DFT results

1. Mn₈MoNb₃ (P1): DFT-r2SCAN elastic constant (C24) 1.7 GPa, elastic constant (C25) 1.9 GPa, elastic constant (C26) 0.4 GPa, elastic constant (C34) -4.8 GPa, elastic constant (C35) -0.7 GPa, elastic constant (C36) -4.0 GPa
2. NiTbGe₂ (Cmcm): DFT-r2SCAN elastic constant (C44) 65.0 GPa, elastic constant (C55) 51.7 GPa, elastic constant (C66) 52.7 GPa
3. Sc₆Sb₃As₂Se (C2/m): DFT-r2SCAN elastic constant (C11) 172 GPa, elastic constant (C12) 33.5 GPa, elastic constant (C13) 33.9 GPa, elastic constant (C22) 140 GPa, elastic constant (C23) 63.5 GPa, elastic constant (C33) 141 GPa
4. Mg₂Sr₂GeSi (P4mm): DFT-r2SCAN elastic constant (C11) 99.3 GPa, elastic constant (C12) 11.4 GPa, elastic constant (C13) 27.8 GPa, elastic constant (C33) 70.2 GPa, elastic constant (C44) 34.0 GPa, elastic constant (C66) 38.2 GPa